Simulation summary

hybrid DFT (HSE06) gives Ni_{Pd} in atokite (Pd₃Sn) (1 in 24) (remark: doubtful: it includes the strain energy of another functional's geometry) a substitution energy of 0.9 eV.

DFT (r2SCAN) gives Mg₃SSe₄Zn₂ (C2, #5) a bulk modulus of 58 GPa.

DSH predicts that tetragonal silicon disulfide (I4̄2d, #122) has a calculated maximum gap around the Fermi energy of 5.005 eV and a calculated highest occupied to lowest unoccupied eigenvalue gap of 5.005 eV.

PET-OMat-S (machine-learned potential) gives neutral V_{Co} (next to 6 Te) in Co₃Te₄ (R3̄m, #166) (28-atom cell, Co-rich) (remark: doubtful: it includes the strain energy of another functional's geometry) an E_form of 1.5 eV.

DFT-PBEsol predicts that the (100) surface of Cd2HgS3 (Cmc21) (12.4 Å film) has a γ_surf of 0.4 J/m2.

r²SCAN+rVV10+SOC gives neutral V_{Al} (10-fold site) in Al₉Co₂Y₃ (Immm, #71) (28-atom cell, from the pure elements) an E_form of 2.0 eV.

r²SCAN+D3(BJ) gives Br substituting for S (next to 4 Zn) in MgZn2S3 (P31m) (1 in 18) (remark: doubtful: it includes the strain energy of another functional's geometry) a substitution energy of 2.4 eV.

AM05 predicts that neutral Bᵢ in Cu₁₀ScZr (Pmmm, #47) (24-atom cell, from the pure elements) (remark: doubtful: it includes the strain energy of another functional's geometry) has an E_form of 0.4 eV.

WC predicts that CoTi₅ (101̄0) (P6₃/mmc, #194) (4.7 Å film) (remark: doubtful: it includes the strain energy of another functional's geometry) has a γ_surf of 2.1 J/m2.

v2-sregTM gives HfLa₂Pt₂Zr (Ibam, #72) a near-Fermi-level density of states (DOS, window half-width ≈ 0.4 eV) of 0.878 states/eV per atom.

r²SCAN+rVV10 predicts that Ti2MnRh2AuAlGa (I212121) has an atomic volume of 14 Å3/atom.

PET-OMat-S (machine-learned potential) gives a neutral Mn vacancy (next to 1 Mn, 7 Ru and 6 V) in V2Mn3Ru3 (R3m) (32-atom cell, from the pure elements) an E_form of 1.7 eV.

DFT-PBEsol predicts that the (11-20) surface of mitrofanovite Pt3Te4 (R-3m) (4.0 Å film) has a work function Φ of 4.7 eV.

DFT (r2SCAN) gives neutral V_{O} (4-fold site) in In₆O₁₂Re (R3̄, #148) (38-atom cell) a calculated maximum gap around the Fermi energy of 0.722 eV and a calculated highest occupied to lowest unoccupied eigenvalue gap of 0.559 eV.

DFT-PBEsol predicts that BaIn₂O₄ (Fd3̄m, #227) has an enthalpy of formation of -2.0 eV per atom.

vdW-DF2 gives N_{O} in F₅H₂K₂MnO (P2₁/m, #11) (1 in 4) (remark: not the ground state; doubtful: the moment doesn't fit the electron count, so bands are partly filled on this k-mesh) a total magnetic moment per cell of 16.55 Bohr magnetons and a highest spin moment of any atom of 3.604 Bohr magnetons.

r²SCAN+rVV10 gives the (110) surface of BeH2 (I-42d) (11.1 Å film) an E_vac − E_VBM of 7.9 eV.

DFT (r2SCAN) predicts that Cd substituting for Ga in AgZn2GaSe4 (Pm) (1 in 4) has a unit-cell parameter a of 6.762 angstrom, a lattice parameter b of 4.005 angstrom, a c of 7.144 angstrom, an average distance from the impurity site to the 4 nearest atoms of 2.657 angstrom and a per-atom volume change ΔV/V0 of 0.852 %.

DFT (r2SCAN) gives Cd₂Hg₂MgSe₅ (100) (I4̄m2, #119) (4.3 Å film) an E_vac − E_CBM of 4.0 eV.

hybrid DFT (HSE06) gives D019 trinickel aluminide (101̄0) (8.7 Å film) a magnetic moment per atom of 0.4 μ_B/atom.

r²SCAN+SOC gives Al_{Zn} (site 2 of 3) in Ca₂PdPt₃Zn₄ (C222, #21) (1 in 12) a near-Fermi-level density of states (DOS, window half-width ≈ 0.4 eV) of 0.299 states/eV per atom.

r²SCAN+SOC predicts that Zr substituting for Nb (7-fold site) in Nb3B4 (C2/m) (1 in 15) has a near-Fermi-level density of states (DOS, window half-width ≈ 0.4 eV) of 0.276 states/eV per atom.

DFT-PBEsol predicts that S_{O} in rutile tungsten dioxide (P4₂/mnm, #136) (12.5% S) (remark: doubtful: the cells may differ in a second way, such as a distortion that only some of them made, so their differences needn't come from the stated change) has a near-Fermi-level density of states (DOS, window half-width ≈ 0.4 eV) of 0.318 states/eV per atom.

EAM (force field) gives MoTa₂W (110) (P4mm, #99) (9.0 Å film) a γ_surf of 2.1 J/m2.

r²SCAN+D3(BJ) predicts that BiHf₄Ni₄Sb₃ (Fmm2, #42) has a mean shortest distance from Sb to any other atom of 2.585 angstrom.

DFT-PBEsol gives a (001) film of TiMoAl4 (about 12 Å thick ({001} on the underlying tetragonal axes), with Ni for the outermost Ti) a work function Φ of 4.2 eV.

DFT-PBEsol predicts that the (110) surface of Ni2CuSb (Fm-3m) (6.3 Å film) has a work function Φ of 4.7 eV.

hybrid DFT (HSE06) gives neutral V_{Sc} in a sheet of CF₂Sc₂ (35-atom cell, from the pure elements) (remark: doubtful: it includes the strain energy of another functional's geometry) an E_form of 8.0 eV.

DFT-PBEsol predicts that Nb₄TaW₅ (P4/mmm, #123) has a near-Fermi-level density of states (DOS, window half-width ≈ 0.4 eV) of 0.706 states/eV per atom.

BEEF-vdW gives O_{N} in BHf₄N₂ (Cmcm, #63) (1 in 12) (remark: doubtful: it includes the strain energy of another functional's geometry) a substitution energy of -1.4 eV.

hybrid DFT (HSE06) predicts that neutral V_{Si} (site 4 of 7) in C₇GeSi₇Sn (Cm, #8) (48-atom cell, from the pure elements) (remark: doubtful: it includes the strain energy of another functional's geometry) has an E_form of 1.6 eV.

SevenNet-l3i5+D3(BJ) (machine-learned potential) gives P substituting for S (site 1 of 3) in In5Ga3Se5S3 (P3m1) (1 in 9) a substitution energy of 1.3 eV.